First-principles data

When a top Hf atom (originally bonded to 6 F; already out on the surface, 6.3 Å from its lattice site) carrying 4 NMe2 (the surface has 4 F fewer) on fluorinated ($\bar{1}$11) surface of monoclinic HfO$_2$ with 18.3 F atoms per nm² (with surface reconstruction, 1.31 nm² surface cell) is calculated with r2SCAN+rVV10 (remark: includes a rearrangement of the surface; the surface has many rebuilt forms, and lower ones may exist; the surface is metastable, as it has a lower form), the QTAIM charge of the Hf atom is 2.51 e, the summed ligand Bader charge is -2.08 e, the Δz(Hf), outward positive is -0.30 Å, the shortest Hf–surface bond length is 2.23 Å and the number of bonds anchoring the hafnium atom to the surface that remain is 2.